Relaxed structures from a DFT study of the step MoO2Cl2 → MoO2Cl* + Cl* on bare GaN(10-10)

They can include metastable forms, forms that only their symmetry keeps from distorting, and reference structures, such as a clean host or a free molecule. Many lattices were held, and may come from another functional. Learned potentials proposed many of the starting structures, and made any amorphous part.

A slab (2 Cl, 48 Ga, 1 Mo, 48 N and 2 O atoms), relaxed in r2SCAN+rVV10 with the first 48 atoms held:
101
Lattice="10.8451 0 0 -4.9375 9.0948 0 0 0 22" pbc="T T F"
N 8.517 0.959 4.75
N 0.464 2.475 4.75
N 3.256 3.991 4.75
N 6.048 5.507 4.75
N -2.005 7.022 4.75
N 0.787 8.538 4.75
Ga 1.319 0.9 4.998
Ga 4.111 2.416 4.998
Ga 6.903 3.932 4.999
Ga -1.15 5.448 4.998
Ga 1.642 6.963 4.998
Ga 4.434 8.479 4.998
Ga 6.825 0.746 5.547
Ga -1.228 2.262 5.547
Ga 1.564 3.777 5.547
Ga 4.356 5.293 5.547
Ga -3.697 6.809 5.547
Ga -0.904 8.325 5.547
N 3.105 0.939 5.631
N 5.897 2.455 5.632
N -2.155 3.97 5.632
N 0.637 5.486 5.631
N 3.429 7.002 5.631
N -4.624 8.518 5.631
Ga -0.011 0.02 7.529
N 7.118 0.207 7.479
Ga 2.781 1.536 7.529
N -0.935 1.723 7.479
Ga 5.574 3.052 7.529
N 1.857 3.238 7.479
Ga -2.48 4.567 7.529
N 4.649 4.754 7.479
Ga 0.313 6.083 7.529
N -3.404 6.27 7.479
Ga 3.105 7.599 7.529
N -0.612 7.786 7.479
N 1.699 0.199 8.399
Ga 8.215 1.515 8.372
N 4.491 1.715 8.399
Ga 0.163 3.03 8.372
N 7.283 3.232 8.4
Ga 2.955 4.546 8.372
N -0.77 4.747 8.399
Ga 5.747 6.062 8.372
N 2.023 6.262 8.399
Ga -2.306 7.577 8.372
N 4.815 7.778 8.399
Ga 0.486 9.093 8.372
N 8.541 0.956 10.216
Ga 4.148 2.277 10.213
N 0.466 2.486 10.237
Ga 6.997 3.829 10.213
N 3.254 4 10.233
N 6.038 5.514 10.241
N 0.784 8.534 10.233
Ga 1.404 0.772 10.284
Ga -1.08 5.306 10.275
Ga 1.71 6.814 10.261
N -2.016 7.025 10.252
Ga 4.535 8.335 10.265
N 5.917 2.432 11.001
Ga 6.866 0.726 11.104
Ga 9.6 2.279 11.134
Ga 1.55 3.82 11.138
Ga 4.315 5.356 11.134
N 3.401 7.049 11.138
Ga -0.92 8.361 11.118
N 3.122 0.993 11.215
N 8.645 3.985 11.191
N 0.604 5.517 11.171
Ga 7.111 6.841 11.155
N -4.622 8.559 11.172
Ga 5.538 3.033 12.704
N 7.155 0.223 12.995
N 9.895 1.723 12.991
N 1.866 3.238 13.012
N 4.644 4.714 12.975
N 7.444 6.234 13.039
N -0.595 7.81 13.038
Ga 10.843 0.001 13.118
Ga -2.467 4.552 13.087
Ga 0.329 6.06 13.111
Ga 3.129 7.557 13.085
Ga 2.798 1.56 13.153
Ga 5.406 0.15 13.658
Ga 0.081 3.162 13.662
Ga -2.396 7.723 13.665
Ga 2.876 4.671 13.84
N 4.824 7.762 13.838
N 1.72 0.226 13.911
N 7.136 3.164 13.937
N -0.798 4.741 13.909
Ga 5.678 6.151 13.867
N 2.008 6.288 13.883
Ga 8.245 1.499 13.967
N 4.623 1.845 13.966
Mo 5.729 3.349 15.302
O 5.938 5.105 15.516
Cl 8.754 1.077 16.018
Cl 3.318 3.759 15.953
O 6.215 2.562 16.686

A slab (2 Cl, 48 Ga, 1 Mo, 48 N and 2 O atoms), relaxed in rev-vdW-DF2 with the first 48 atoms held:
101
Lattice="10.8451 0 0 -4.9375 9.0948 0 0 0 22" pbc="T T F"
N 8.517 0.959 4.75
N 0.464 2.475 4.75
N 3.256 3.991 4.75
N 6.048 5.507 4.75
N -2.005 7.022 4.75
N 0.787 8.538 4.75
Ga 1.319 0.9 4.998
Ga 4.111 2.416 4.998
Ga 6.903 3.932 4.999
Ga -1.15 5.448 4.998
Ga 1.642 6.963 4.998
Ga 4.434 8.479 4.998
Ga 6.825 0.746 5.547
Ga -1.228 2.262 5.547
Ga 1.564 3.777 5.547
Ga 4.356 5.293 5.547
Ga -3.697 6.809 5.547
Ga -0.904 8.325 5.547
N 3.105 0.939 5.631
N 5.897 2.455 5.632
N -2.155 3.97 5.632
N 0.637 5.486 5.631
N 3.429 7.002 5.631
N -4.624 8.518 5.631
Ga -0.011 0.02 7.529
N 7.118 0.207 7.479
Ga 2.781 1.536 7.529
N -0.935 1.723 7.479
Ga 5.574 3.052 7.529
N 1.857 3.238 7.479
Ga -2.48 4.567 7.529
N 4.649 4.754 7.479
Ga 0.313 6.083 7.529
N -3.404 6.27 7.479
Ga 3.105 7.599 7.529
N -0.612 7.786 7.479
N 1.699 0.199 8.399
Ga 8.215 1.515 8.372
N 4.491 1.715 8.399
Ga 0.163 3.03 8.372
N 7.283 3.232 8.4
Ga 2.955 4.546 8.372
N -0.77 4.747 8.399
Ga 5.747 6.062 8.372
N 2.023 6.262 8.399
Ga -2.306 7.577 8.372
N 4.815 7.778 8.399
Ga 0.486 9.093 8.372
N 8.538 0.956 10.231
Ga 4.148 2.273 10.229
Ga 6.999 3.823 10.229
N 3.252 3.999 10.247
N 0.783 8.533 10.248
Ga 1.404 0.768 10.299
N 0.463 2.484 10.251
Ga -1.08 5.303 10.291
N 6.037 5.512 10.254
Ga 1.709 6.809 10.278
N -2.016 7.025 10.265
Ga 4.532 8.333 10.28
N 5.915 2.431 11.035
Ga 6.864 0.722 11.137
N 3.119 0.993 11.247
Ga 9.6 2.275 11.167
Ga 1.55 3.812 11.168
N 8.644 3.984 11.224
Ga 4.317 5.352 11.163
N 0.603 5.515 11.204
Ga 7.114 6.836 11.18
N 3.4 7.048 11.172
Ga -0.92 8.359 11.15
N -4.624 8.557 11.202
Ga 5.542 3.026 12.755
N 7.156 0.221 13.041
N 9.893 1.719 13.034
N 4.643 4.713 13.018
N 1.866 3.235 13.055
Ga 8.377 4.544 13.135
N 7.442 6.229 13.078
Ga 3.13 7.554 13.134
N -0.597 7.805 13.079
Ga 2.799 1.553 13.202
Ga 0.33 6.056 13.156
Ga 5.906 9.091 13.158
Ga 5.408 0.14 13.729
Ga 0.081 3.155 13.732
Ga -2.397 7.714 13.735
Ga 2.875 4.667 13.898
Ga 5.677 6.148 13.922
N 4.822 7.766 13.906
N 1.716 0.225 13.977
Ga 8.249 1.491 14.035
N 4.621 1.842 14.033
N 7.136 3.158 14.003
N -0.801 4.742 13.979
N 2.004 6.291 13.953
Mo 5.724 3.335 15.373
O 5.936 5.102 15.592
Cl 3.31 3.738 16.028
Cl 8.782 1.072 16.094
O 6.223 2.536 16.761

A slab (2 Cl, 48 Ga, 1 Mo, 48 N and 2 O atoms), relaxed in PBEsol with the first 48 atoms held:
101
Lattice="10.8451 0 0 -4.9375 9.0948 0 0 0 22" pbc="T T F"
N 8.517 0.959 4.75
N 0.464 2.475 4.75
N 3.256 3.991 4.75
N 6.048 5.507 4.75
N -2.005 7.022 4.75
N 0.787 8.538 4.75
Ga 1.319 0.9 4.998
Ga 4.111 2.416 4.998
Ga 6.903 3.932 4.999
Ga -1.15 5.448 4.998
Ga 1.642 6.963 4.998
Ga 4.434 8.479 4.998
Ga 6.825 0.746 5.547
Ga -1.228 2.262 5.547
Ga 1.564 3.777 5.547
Ga 4.356 5.293 5.547
Ga -3.697 6.809 5.547
Ga -0.904 8.325 5.547
N 3.105 0.939 5.631
N 5.897 2.455 5.632
N -2.155 3.97 5.632
N 0.637 5.486 5.631
N 3.429 7.002 5.631
N -4.624 8.518 5.631
Ga -0.011 0.02 7.529
N 7.118 0.207 7.479
Ga 2.781 1.536 7.529
N -0.935 1.723 7.479
Ga 5.574 3.052 7.529
N 1.857 3.238 7.479
Ga -2.48 4.567 7.529
N 4.649 4.754 7.479
Ga 0.313 6.083 7.529
N -3.404 6.27 7.479
Ga 3.105 7.599 7.529
N -0.612 7.786 7.479
N 1.699 0.199 8.399
Ga 8.215 1.515 8.372
N 4.491 1.715 8.399
Ga 0.163 3.03 8.372
N 7.283 3.232 8.4
Ga 2.955 4.546 8.372
N -0.77 4.747 8.399
Ga 5.747 6.062 8.372
N 2.023 6.262 8.399
Ga -2.306 7.577 8.372
N 4.815 7.778 8.399
Ga 0.486 9.093 8.372
N 8.538 0.956 10.219
Ga 4.147 2.277 10.212
N 0.463 2.484 10.239
Ga 6.997 3.827 10.212
N 3.253 4 10.234
N 6.037 5.513 10.241
N 0.784 8.533 10.235
Ga 1.403 0.771 10.283
Ga -1.081 5.305 10.275
Ga 1.709 6.812 10.262
N -2.016 7.025 10.253
Ga 4.531 8.336 10.265
N 5.915 2.431 11.001
Ga 6.863 0.726 11.106
Ga 9.598 2.277 11.138
Ga 1.549 3.818 11.138
Ga 4.314 5.359 11.134
N 3.4 7.05 11.141
Ga -0.921 8.362 11.119
N 3.12 0.993 11.214
N 8.644 3.983 11.19
N 0.604 5.516 11.17
Ga 7.11 6.841 11.151
N -4.625 8.558 11.171
Ga 5.536 3.031 12.705
N 7.152 0.221 13
N 9.89 1.719 12.998
N 1.864 3.234 13.015
N 4.644 4.714 12.975
N 7.444 6.232 13.038
N -0.594 7.808 13.041
Ga -2.469 4.551 13.086
Ga 0.331 6.061 13.11
Ga 3.128 7.557 13.093
Ga 5.903 9.094 13.117
Ga 2.794 1.557 13.154
Ga 5.399 0.158 13.651
Ga 0.075 3.165 13.65
Ga -2.398 7.724 13.652
Ga 2.875 4.668 13.834
N 4.824 7.762 13.843
N 1.717 0.222 13.907
N 7.133 3.167 13.94
N -0.798 4.742 13.905
Ga 5.677 6.151 13.86
N 2.009 6.283 13.885
Ga 8.236 1.502 13.974
N 4.616 1.847 13.97
Mo 5.719 3.355 15.297
O 5.934 5.111 15.519
Cl 3.331 3.752 15.949
Cl 8.724 1.069 16.026
O 6.22 2.568 16.682
